the gas-phase ion-pair formation e⁻ + MoSCl3 → MoCl3⁺ + S⁻ + e⁻ / r2SCAN-D4//ωB97X-D3(BJ) (remark: not checked against measurements) / thermochemical threshold at 0 K: 10.97 eV
gas-phase dissociative electron attachment e⁻ + InF3(NCMe) → InF2(NCMe)⁻ (as loosely held pieces) + F, NCMe: acetonitrile / r2SCAN-D4//ωB97X-D3(BJ) (remark: not checked against measurements) / thermochemical threshold at 0 K: 1.66 eV